Task: estimate the r²SCAN+U+rVV10 result for MnTiF6·6H2O (R-3).
Answer: quadrupole coupling size (Ti) 1.90 MHz, highest NQR line (Ti) 0.407 MHz, field gradient Vzz (O) -14.5 ×10²¹ V/m², field gradient's asymmetry (O) 0.72, quadrupole coupling size (O) 9.00 MHz and highest NQR line (O) 2.50 MHz

Q: What does r²SCAN give for Ca2Rh12Si7 (P-6)?
A: The formation energy is -0.9 eV per atom.

Task: estimate the r²SCAN+rVV10 result for Ba9Bi3N2 (P-3m1).
Answer: plasma frequency 2.57 eV, rms Fermi velocity 4.23 ×10⁵ m/s, resistivity times mean free path 32.7 ×10⁻¹⁶ Ω m², lowest plasma frequency 2.36 eV, highest plasma frequency 2.66 eV and resistivity times mean free path along best axis 29.9 ×10⁻¹⁶ Ω m²

Q: What does HSE06 give for Sr2Ag2NpS5 (C2/m)?
A: The calculated band gap is 1.8 eV.

Task: estimate the r²SCAN result for ScAgGe (P-6m2).
Answer: wavelength (dip in reflectance) 660 nm and reflectance (dip in reflectance) 47 %

Q: What does r²SCAN give for Ba2AgZn2Al (Ibam)?
A: The mean Bader charge (Ba) is 1.06 e, the mean Bader charge (Ag) is -0.52 e, the mean Bader charge (Zn) is -0.95 e and the mean Bader charge (Al) is 0.29 e.

Task: estimate the r²SCAN result for Au5InTe (P4/mmm).
Answer: unscreened plasma energy of free electrons 5.76 eV, least unscreened plasma energy over polarisations 5.69 eV, plasmonic quality −ε1/ε2 at 633 nm 1.0, sunlight absorbed by an opaque piece 28 %, daylight through a 10 nm film 29 % and width of hyperbolic range 0.00 eV

Q: What does r²SCAN give for CaPt5Ga2 (Immm)?
A: The interband ε2 (0.5 eV) is 39, the interband ε2 (0.75 eV) is 32, the interband ε2 (1 eV) is 30, the interband ε2 (1.25 eV) is 24, the interband ε2 (1.5 eV) is 24 and the interband ε2 (2 eV) is 25.